Calculated properties

Sc4HfAg (space group P4/mmm) | DFT (r2SCAN) | ρ$_{ph}$(300 K) in the ab plane 83.53 uOhm cm | c-axis resistivity due to electron-phonon scattering at 300 K 186.8 uOhm cm | electron-phonon interaction constant lambda 0.687 | electron mean free path (EMFP) at 300 K 1.982 nm
BaYCuSe3 (space group Cmcm) | hybrid DFT (HSE06) | E$_f$ -1.84 eV atom⁻¹
tetragonal calcium yttrium sulfide CaYS$_2$ (space group P4/mmm) | PET-MAD-S 1.6 (machine-learned potential) | G$_H$ 39.18 GPa | isotropic Young's modulus in the Voigt–Reuss–Hill (VRH) scheme 100.1 GPa | elastic stiffness c11 125.5 GPa | elastic stiffness c12 77.97 GPa | elastic stiffness c13 23.96 GPa | elastic stiffness c33 172.9 GPa
cubic Mn-Rh-Ga compound MnRh$_2$Ga (space group Fm$\bar{3}$m), +1.5% uniaxial strain along [001] | DFT (LDA) | total magnetic moment per atom 1.01 μB/atom